Computed values

According to LDA, an 8-layer stack of MoSe2 in AbA BcB CaC AbA BcB CaC AbA BcB stacking (sites lettered from the bottom, anions in capitals) (remark: not checked against measurements) has a Δz between the facing atomic planes of layers 7 and 8 (bottom layer = 1) of 3.042 Å.